{"compound": "PbMnCl2I2", "system": "two-dimensional structure, strained +4.8% along both in-plane axes", "method": "HSE03", "magnetic moment per atom [μB/atom]": 0.83}
{"compound": "ordered Nb0.8Ta0.2N", "space_group": "P-6m2, hexagonal", "system": "-1% [0001] uniaxial strain", "method": "PBEsol", "a-axis length [angstrom]": 2.938, "unit cell dimension c [angstrom]": 14.16, "density [g/cm3]": 9.773, "average distance from each atom to its closest neighbor [angstrom]": 2.207, "d_min(N–first shell) [angstrom]": 2.207, "longest N–X distance (X = first-shell neighbor) [angstrom]": 2.215}
{"compound": "silver", "space_group": "Fm-3m, cubic", "observed": "a = 4.086 Å (fcc, 298 K), density 10.5 g/cm³ (cubic close-packed)", "method": "r2SCAN", "a-axis length [angstrom]": 4.104, "density [g/cm3]": 10.36, "average distance from each atom to its closest neighbor [angstrom]": 2.902}
{"compound": "ordered Hf1.5Ti1.5N2", "space_group": "R32, rhombohedral", "method": "r2SCAN", "a-axis length [angstrom]": 5.387, "unit cell dimension c [angstrom]": 14.92, "density [g/cm3]": 9.763, "average distance from each atom to its closest neighbor [angstrom]": 2.150, "d_min(Hf–first shell) [angstrom]": 2.184, "longest Hf–X distance (X = first-shell neighbor) [angstrom]": 2.243}
{"compound": "cubic perovskite rubidium magnesium fluoride", "method": "vdW-DF", "cell volume per atom [A^3/atom]": 14.8}
{"compound": "ordered Si0.25Ge0.75O2", "space_group": "C2, monoclinic", "system": "+1% [010] uniaxial strain", "method": "r2SCAN", "me* [m_0]": 0.49}
{"compound": "In3NAsSb", "space_group": "P3m1, trigonal", "method": "PBEsol", "heat of formation [eV per atom]": 0.17}
{"compound": "ordered Sc0.5Al0.25In0.25N", "space_group": "Pmmm, orthorhombic", "method": "PBEsol", "energy difference ΔE with respect to the Pmm2 ordered configuration [meV atom⁻¹]": -7.082}
{"compound": "GdPt2Ge", "space_group": "Pnma, orthorhombic", "method": "PBE+U", "a-axis length [angstrom]": 7.484, "b [angstrom]": 7.104, "unit cell dimension c [angstrom]": 5.694}
{"compound": "ordered SrZr0.5Ti0.5O3", "space_group": "Pmm2, orthorhombic", "system": "at a pressure of 8 GPa", "method": "r2SCAN", "a-axis length [angstrom]": 3.987, "b [angstrom]": 7.904, "unit cell dimension c [angstrom]": 4.026, "density [g/cm3]": 5.372, "average distance from each atom to its closest neighbor [angstrom]": 2.084, "d_min(Sr–first shell) [angstrom]": 2.689}
{"compound": "Mg5HgO6", "space_group": "C2/m", "method": "MACE-MPA-0 (machine-learned potential)", "remark": "without LO-TO splitting", "highest Γ-point phonon frequency [1/cm]": 570}
{"compound": "ordered Sn0.5Ge0.5", "space_group": "P6_3/mmc, hexagonal", "method": "PBE", "cell volume per atom [A^3/atom]": 25.0}
{"compound": "ordered Rb0.5Na0.5LiO", "space_group": "Pmn2_1, orthorhombic", "method": "PBE0@PBE", "calculated smallest direct gap [eV]": 3.829}
{"compound": "In2AlP2As", "space_group": "P3m1, trigonal", "method": "PBEsol", "elastic tensor component C13 [GPa]": 38.64, "elastic tensor component C33 [GPa]": 131.1, "elastic tensor component C44 [GPa]": 29.63, "Poisson's ratio (Hill)": 0.287, "empirical-model Hv [GPa]": 5.102, "longitudinal wave speed cL in a polycrystal [km/s]": 5.047}
{"compound": "AlP", "space_group": "Pa-3", "system": "on the lattice of AlAs", "method": "r2SCAN+D3(BJ)", "VRH shear modulus G [GPa]": 52.91, "Young's modulus (Voigt–Reuss–Hill average) [GPa]": 119.4, "elastic tensor component C11 [GPa]": 123.5, "elastic tensor component C12 [GPa]": 18.50, "elastic tensor component C44 [GPa]": 53.19}
{"compound": "PbZnTe2", "space_group": "P6_3mc, hexagonal", "method": "PET-OMat-S (machine-learned potential)", "heat of formation [eV per atom]": -0.32}
{"compound": "Cd2MnOF4", "space_group": "Cmcm, orthorhombic", "method": "r2SCAN", "magnetic moment per atom [μB/atom]": 0.62}
{"compound": "ordered In0.5Ga0.5As", "space_group": "P-4m2, tetragonal", "system": "fixed InGaSb2 cell", "method": "LDA", "K0 [GPa]": 21}
{"compound": "Sr2HfSnO6", "space_group": "I4/m", "method": "r2SCAN", "calculated band gap [eV]": 4.96}
{"compound": "FeCo9", "space_group": "Amm2, orthorhombic", "system": "-1% [010] uniaxial strain", "method": "PBE", "density of states N(E) averaged over approximately EF ± 0.2 eV [states/eV per atom]": 0.933, "spin polarization P close to the Fermi level [%]": -65.65, "max. atomic spin moment ms [μ_B]": 2.498, "elastic strain energy [meV atom⁻¹]": 0.870, "σ_uniaxial (tensile > 0) [GPa]": -2.576}
{"compound": "La2SSe2", "space_group": "P-6m2, hexagonal", "method": "PBE", "softest optical mode frequency at q = 0 (negative if unstable) [1/cm]": -54.76, "⟨ε∞⟩": 5.929, "zero-frequency electronic refractive index (directional average)": 2.435}
{"compound": "HoBi", "space_group": "Fm-3m", "method": "r2SCAN", "remark": "not the ground state", "magnetic moment per atom [μB/atom]": 1.97}
{"compound": "ordered Hf0.4Zr0.6O2", "space_group": "R-3m, rhombohedral", "system": "at a pressure of 8 GPa", "method": "PBE", "a-axis length [angstrom]": 3.569, "unit cell dimension c [angstrom]": 43.71, "density [g/cm3]": 8.167, "average distance from each atom to its closest neighbor [angstrom]": 2.178, "d_min(O–first shell) [angstrom]": 2.167, "longest O–X distance (X = first-shell neighbor) [angstrom]": 2.203}
{"compound": "Pt3IrAl4", "space_group": "R3, rhombohedral", "system": "-2% [0001] uniaxial strain", "method": "r2SCAN+rVV10", "cell volume per atom [A^3/atom]": 14.2}